Simulation summary

| formula | space group | theory | crystallographic density Dx [g cm⁻³] | ΔE vs. competing phases [meV/atom] | E_coh [eV atom⁻¹] | experiment |
|---|---|---|---|---|---|---|
| AlPO4 | C2, #5 | r2SCAN+rVV10 | 2.10 | 37 | 5.97 | AlPO4 (berlinite, P3121): density = 2.56 g/cm³ |